formula & symmetry & theory & result & experiment \\
\hline
NaTiF$_{4}$ & No. 60 & r2SCAN & density ρ 3.10 g/cc; signed distance to the hull of all other phases (positive above) -20 meV/atom; cohesive energy per atom 5.01 eV per atom & - \\
CaZnSi & No. 194 & r2SCAN & density ρ 3.51 g/cc; signed distance to the hull of all other phases (positive above) -73 meV/atom; cohesive energy per atom 3.27 eV per atom; DOS at the Fermi level 0.14 per eV per atom & - \\
Pd$_{3}$As$_{5}$Br$_{21}$ & No. 2 & r2SCAN+rVV10 & density ρ 4.26 g/cc; signed distance to the hull of all other phases (positive above) 27 meV/atom; cohesive energy per atom 2.49 eV per atom & - \\
BaCo$_{2}$(PO$_{4}$)$_{2}$ & No. 148 & r2SCAN+U & density ρ 4.66 g/cc & - \\
Pb$_{2}$TiVO$_{6}$ & No. 107 & r2SCAN+U & density ρ 7.50 g/cc; signed distance to the hull of all other phases (positive above) 2 meV/atom & - \\
YH2 & Cmce & PBE & density ρ 4.39 g/cc; signed distance to the hull of all other phases (positive above) 157 meV/atom; cohesive energy per atom 3.46 eV per atom; DOS at the Fermi level 0.34 per eV per atom & YH2 (Fm-3m): density = 4.237 g/cm³ \\
hexagonal Cs$_{2}$AgCrCl$_{6}$ & - & r2SCAN & density ρ 3.79 g/cc; signed distance to the hull of all other phases (positive above) -9 meV/atom; cohesive energy per atom 3.27 eV per atom & - \\
tetragonal Co2NiPtN & P4/mmm & PBE & density ρ 11.62 g/cc; signed distance to the hull of all other phases (positive above) 82 meV/atom; cohesive energy per atom 5.11 eV per atom; DOS at the Fermi level 1.15 per eV per atom & - \\